Calculated properties

* cubic KCuF3, neutral fluorine vacancy (V_F), 40-atom cell, chemical potentials of the pure elements: LDA (remark: doubtful: it includes the strain energy of another functional's geometry) ΔE_f 3.36 eV
* (110) SnPtGe surface (F-43m), 6.6 Å thick: r²SCAN surface formation energy 0.75 J/m²
* SrNiAl2 (Cmcm), silicon atom occupying an aluminum lattice site (Si_Al), 1 in every 16 substituted: PBEsol substitution energy E_sub -0.44 eV
* ScFe2SnO6 (R3), indium atom occupying a tin lattice site (In_Sn), 1 in every 4 substituted: r²SCAN cell length a 5.237 angstrom, unit cell dimension c 14.06 angstrom, doped-site bond distance d_avg, averaged over the 6 nearest neighbours 2.170 angstrom, relative change in mean atomic volume -0.099 %
* (110) Tl2ReCl2Br4 surface (C2/m), 11.5 Å thick: HSE06 (remark: not the ground state) magnetic moment 0.33 μ_B/atom
* PbI2, Ag substituting for Pb in a sheet, 1 in 12: r²SCAN total spin moment per cell 1 μB, largest local spin magnetic moment μ_spin 0.186 μB
* Fr2PtH4 (I4/mmm), neutral Fr vacancy, 28-atom cell: r²SCAN avg. 1NN radial relaxation around the defect (+ outward, − inward) 0.126 angstrom, maximum host-atom displacement Δr_max 0.315 angstrom
* Mn4PAs3 (Pm): PBEsol density of states within about 0.4 eV of the Fermi energy 0.627 states/eV per atom, spin polarization near the Fermi level -42.06 %, largest local spin magnetic moment μ_spin 1.651 μB
* Ti2Pt2S3Se5 (Pm), neutral sulfur vacancy (V_S) (site 2 of 3), 24-atom cell, chemical potentials of the pure elements: MACE-MPA-0 (machine-learned potential) (remark: doubtful: it includes the strain energy of another functional's geometry) ΔE_f 1.40 eV
* CaNi2F6 (C2/m): HSE06 strong-absorption onset (α = 10 μm⁻¹) 9.333 eV, reflectance at 589 nm 3.135 %, RI at 589 nm 1.430, imaginary refractive index (589 nm) 0.000, RI at 193 nm 1.539, imaginary refractive index (193 nm) 0.007
* Ti2IrCo (R-3m), gold atom occupying a cobalt lattice site (Au_Co), 1 in every 8 substituted: PBEsol density of states within about 0.4 eV of the Fermi energy 0.914 states/eV per atom, spin polarization near the Fermi level 1.55 %, total spin moment per cell 0.921 μB, largest local spin magnetic moment μ_spin 1.218 μB
* (001) SrLa5In6 surface (Immm), 8.3 Å thick: r²SCAN density of states within about 0.2 eV of the Fermi energy 1.223 states/eV per atom